Compound  Symmetry  Case  Functional  Result
tetragonal SiU3  -  ε_biax = +2.4% in the (100) plane, all other strains zero  r2SCAN  density of states within about 0.2 eV of the Fermi level 1.972 states/eV per atom; energy relative to the unstrained cell 23.36 meV/atom; mean in-plane stress, positive in tension 7.695 GPa
HNbSSe  R3m  under uniaxial strain of -4.5% in the [11-20] direction  HSE06+D3  volume 15 Å³ per atom
Cs4CrGeBr12  R-3m  -  MACE-MPA-0 (machine-learned potential)  bulk modulus 9 GPa
AuHfZn4  P6/mmm  -  HSE06  density of states within about 0.2 eV of the Fermi level 0.286 states/eV per atom